Computed values

the orthorhombic HfTa2ZrNbC5(010) surface in Imm2 (film 4.5 angstroms in thickness) was studied in r2SCAN meta-GGA, where its work function equals 3.16 eV.
Within DFT (PBEsol), the orthorhombic ScNbSi4(110) surface in F222 (film 4.2 angstroms in thickness) is found to have a work function of 3.70 eV.